With r2SCAN+rVV10, we obtain for the etch step (*Ge)2(*GeH)Ge(OH) + H2O(g) + H2O(g) → (*Ge)2Ge(OH)2 + *GeH2 + H2O(g) (H2O breaking the Ge-Ge dimer bond, with a second H2O as the proton's relay) on Ge(100)-(2×1) surface with one OH and one H per dimer (all OH on the same side of the dimer row) (at the Ge that starts bonded to O at 1.80, Ge at 2.44, Ge at 2.45 and Ge at 2.51 Å, whose 2.51 Å bond breaks, 1.28 nm² cell) a length of the newly formed Ge–O bond in the product of 1.79 Å and a length of the newly formed Ge–H bond in the product of 1.53 Å.